Calculated properties

Task: estimate the HISS+SOC result for TiNb5NiPt [Pmm2] (-1.5% biaxial strain in the (100) plane).
Answer: electronic DOS in a window of about ±0.2 eV centered on the Fermi energy 0.508 states/eV per atom

Task: estimate the DFT-PBEsol result for Au4Hg3 [#71].
Answer: electronic DOS in a window of about ±0.2 eV centered on the Fermi energy 0.293 states/eV per atom